Computed values

NaSbSe₂ [R3̄m] / DFT-r2SCAN / electronic contribution to the dielectric constant from r2SCAN 10.63
Na₃AlP₂ [Ibam] / DFT-r2SCAN / electronic contribution to the dielectric constant from r2SCAN 5.68
cadmium metaborate (CdB₂O₄) [P2₁/c] / DFT-r2SCAN / electronic contribution to the dielectric constant from r2SCAN 3.05
Na₂Pb₂O₃ [I2₁3] / DFT-r2SCAN / electronic contribution to the dielectric constant from r2SCAN 5.78
Ta3SI7 [P3m1] / DFT-r2SCAN / electronic contribution to the dielectric constant from r2SCAN 7.69
GaAsO3 [R-3] / DFT-r2SCAN / electronic contribution to the dielectric constant from r2SCAN 3.69
chalcopyrite copper aluminum disulfide / DFT-r2SCAN / electronic contribution to the dielectric constant from r2SCAN 5.99
LiAsSe₂ [Pnma] / DFT-r2SCAN / electronic contribution to the dielectric constant from r2SCAN 8.56
CsLiZn₂Br₆ [I4/mcm] / DFT-r2SCAN / electronic contribution to the dielectric constant from r2SCAN 2.77
K2P3 [Fddd] / DFT-r2SCAN / electronic contribution to the dielectric constant from r2SCAN 4.53
Na₂MgSc₂S₅ [R3m] / DFT-r2SCAN / electronic contribution to the dielectric constant from r2SCAN 5.43
BaHf₂O₅ [I4/mcm] / DFT-r2SCAN / electronic contribution to the dielectric constant from r2SCAN 4.27
tetragonal thallium indium ditelluride / DFT-r2SCAN / electronic contribution to the dielectric constant from r2SCAN 11.22
Na₂CuAlAs₂ [P4̄m2] / DFT-r2SCAN / electronic contribution to the dielectric constant from r2SCAN 9.03
Ag₂In₂GeSe₆ [Cc] / DFT-r2SCAN / electronic contribution to the dielectric constant from r2SCAN 7.61
RbCaBi [P4/nmm] / DFT-r2SCAN / electronic contribution to the dielectric constant from r2SCAN 6.07